DFT results

polar o-Hf0.5Zr0.5O2 with 3.12% of the cations replaced by Be and 1.56% of the O sites left vacant as compensation, (111)-oriented film at 0% epitaxial strain, biaxial, one Zr16Hf15BeO63 special quasirandom structure, uniform switching through the Pbcm phase, oxygen ions passing through the cation planes by HSE06 on r²SCAN+rVV10 geometries (remark: not checked against measurements) → switching barrier 174.1 meV per formula unit
Y-substituted wurtzite ZnO (cation-site fraction 8.33%) with compensating cation vacancies (cation-site fraction 4.17%), 0 GPa, one Zn42Y4O48 quasirandom supercell, lowest of the unconstrained ferroelectric switching paths found, 48 formula units by LDA (remark: not checked against measurements) → switching barrier 59.2 meV per formula unit
Ca-Hf co-doped wurtzite AlN with 16.7% Ca and 16.7% Hf on the cation sites, (0001) film, +3% biaxial strain, one Al32Ca8Hf8N48 SQS, lowest-barrier unconstrained switching path found, 48 f.u. by r2SCAN (remark: not checked against measurements) → switching barrier 36.7 meV per formula unit
polar o-HfO2 with 12.5% of the cations replaced by La and 3.12% of the O sites left vacant as compensation, (001) film, +2% biaxial strain, one Hf28La4O62 SQS, lowest-barrier unconstrained switching path found, 32 f.u. by r²SCAN+rVV10 (remark: not checked against measurements; the polar phase is strongly distorted) → switching barrier 93.4 meV per formula unit
polar o-Hf0.5Zr0.5O2 with 6.25% of the cations replaced by Ca and 3.12% of the O sites left vacant as compensation, (111)-oriented film at 0% epitaxial strain, biaxial, one Hf15Zr15Ca2O62 special quasirandom structure, uniform switching through the Pbcm phase, oxygen ions passing through the cation planes by PBEsol (remark: not checked against measurements) → switching barrier 144.3 meV per formula unit, energy of the reversed state relative to the start, with the dopants left in place 1.0 meV per formula unit, spontaneous polarization (half the charge switched along c) 63.9 μC/cm²
polar orthorhombic (Pca21) Hf0.5Zr0.5O2 with Eu on 6.25% of the cation sites and compensating vacancies on 1.56% of the O sites, stress-free, one quasi-random Hf15Zr15Eu2O63 cell, uniform polarization reversal with oxygen crossing the cation planes, through Pbcm by PBEsol (remark: not checked against measurements) → switching barrier 143.2 meV per formula unit, energy of the reversed state relative to the start, with the dopants left in place 3.9 meV per formula unit, spontaneous polarization (half the charge switched along c) 66.1 μC/cm²
Li-Ta co-doped wurtzite AlN with 8.33% Li and 8.33% Ta on the cation sites, zero stress, single Al40Li4Ta4N48 SQS, homogeneous polarization switching via the nonpolar h-BN-like phase by r2SCAN (remark: not checked against measurements) → switching barrier 89.2 meV per formula unit, energy of the reversed state relative to the start, with the dopants left in place -7.7 meV per formula unit, spontaneous polarization (half the charge switched along c) 119.5 μC/cm²
wurtzite AlN with Mg on 16.7% of the cation sites and Si on 16.7% of the cation sites, (0001) film at +1% biaxial strain, one quasi-random Al32Mg8Si8N48 cell, lowest unconstrained path found for polarization reversal in 48 formula units by HSE06 on r²SCAN+rVV10 geometries (remark: not checked against measurements) → switching barrier 87.5 meV per formula unit
cation-codoped polar orthorhombic ZrO2 containing Ca (6.25% of cation sites) and W (6.25% of cation sites), no applied stress, one quasirandom Zr28Ca2W2O64 supercell, single-domain homogeneous reversal, Pbcm-mediated, O crossing from one side of the cation planes to the other by HSE06 on r²SCAN+rVV10 geometries (remark: not checked against measurements) → switching barrier 149.9 meV per formula unit
polar orthorhombic (Pca21) HfO2 with Y on 3.12% of the cation sites and P on 3.12% of the cation sites, stress-free, one quasi-random Hf30YPO64 cell, uniform polarization reversal with oxygen crossing the cation planes, through Pbcm by HSE06 on r²SCAN+rVV10 geometries (remark: not checked against measurements) → switching barrier 202.7 meV per formula unit
polar o-HfO2 with 6.25% of the cations replaced by Nd and 1.56% of the O sites left vacant as compensation, (001) film, -2% biaxial strain, one Hf30Nd2O63 SQS, lowest-barrier unconstrained switching path found, 32 f.u. by r2SCAN (remark: not checked against measurements) → switching barrier 29.1 meV per formula unit
Hf-substituted wurtzite AlN (cation-site fraction 6.25%) with compensating cation vacancies (cation-site fraction 2.08%), (0001) film, +3% biaxial strain, one Al44Hf3N48 SQS, lowest-barrier unconstrained switching path found, 48 f.u. by HSE06 on r²SCAN+rVV10 geometries (remark: not checked against measurements) → switching barrier 64.3 meV per formula unit